{"compound": "ZnAg₂SiS₄", "space_group": "Pc, no. 7", "system": "silicon-on-zinc antisite (SiZn), under the most favorable growth conditions for the defect", "method": "r2SCAN with HSE06 band edges", "remark": "further charges may be stable", "formation energy with Fermi level in mid gap [eV]": 2.03}
{"compound": "SnCdCu₂Te₃S", "space_group": "Cm, no. 8", "system": "(0 1 0)-oriented surface, top layer CdSnTeS, then Cu, from the bulk band edges", "method": "r2SCAN+rVV10", "electron affinity [eV]": 4.82}